crystal; space group; system; functional; density of states within about 0.2 eV of the Fermi level [states/eV per atom]
(110) Au1 Cu4 surface; I4/m; d_slab = 4.1 Å; DFT-PBEsol; 0.277